Within vdW-DF2, SiHMe3 adsorbed on Mo(110), with half a layer of O in threefold hollows (2×1) (adsorbed without dissociation, 0.89/nm²) (remark: at best metastable, as a reacted form is lower in r2SCAN+rVV10) is found to have a d_min(H_ads-Mo_surf) of 2.09 Å. An O atom (in C2H7HfO2; bonded to C and Hf; accepting an H bond from O; one of 2 alike) of the adsorbed product of the step O-Hf(OMe)3* → O-HfH(OMe)2* + H2C=O (earlier: Hf(OMe)4 monomer binds at O-H and loses OMe as MeOH) on SiO2(101) (α-cristobalite, single SiOH: 4.9 nm⁻²) (adsorbed at a surface density of 0.61 × 10¹⁴ per cm²) was studied in PBEsol ΔSCF on r²SCAN+rVV10 geometries (remark: not checked against measurements; the product may have lower forms), where its O 1s CLS vs. the central O of C–O–Hf in gaseous Hf(OMe)4 equals 0.26 eV. Within GGA-PBEsol, Co_5 on clean Si(100)-p(2×2) with buckled dimers (putative global minimum, unreacted with the surface) (remark: the same calculation in r2SCAN+rVV10 missed its lab check; an atom lies within the surface; rests on an intact structure that is metastable against reacting with the surface; its magnetic state differs between methods) is found to have an energy per atom relative to the bulk metal of 0.30 eV and an average binding energy per atom of the supported cluster, free-atom reference (positive = bound) of 5.52 eV. Within r²SCAN + Boltzmann transport with a constant relaxation time, Hf1 Sb1 [Cmcm] (relaxed using the r2SCAN functional, a the shortest axis and c the longest) (remark: this method missed its lab check on Hall coefficients for a constant mean free path; the mean Hall coefficient's sign depends on the scattering that is assumed) is found to have a low-field ordinary Hall constant at 295 K for a field applied along the a direction (positive if hole-like) of -3.32 ×10⁻¹⁰ m³/C, a 295 K ordinary Hall coeff. (low field, B along b, − for electrons, + for holes) of 5.47 ×10⁻¹⁰ m³/C, an ordinary Hall resistivity per unit field ρH/B at 295 K for weak B along c (negative for electron-like conduction) of -4.28 ×10⁻¹⁰ m³/C and a low-field ordinary Hall constant at 295 K, averaged over field directions (positive if hole-like) of -0.712 ×10⁻¹⁰ m³/C.